DFT results

Crystal	Space group	System	Functional	Remark	Principal ¹¹B hyperfine value (smallest in size) [MHz]	Principal ¹¹B hyperfine value (middle in size) [MHz]	Principal ¹¹B hyperfine value (largest in size) [MHz]	Core-polarization part of the isotropic ¹¹B hyperfine coupling [MHz]
MgO	Fm-3m	B on Mg's site next to interstitial H, charge +1, spin 1/2, about Cs symmetry, nucleus: B with 3 O at 1.47 to 1.51 Å, 1 H at 1.56 Å and 3 Mg at 2.49 to 2.52 Å, part of the defect and with the most spin	HSE	this charge is never the stable one; in a test radical the isotropic part was over 25% off the all-electron value	310	311	407	-31.7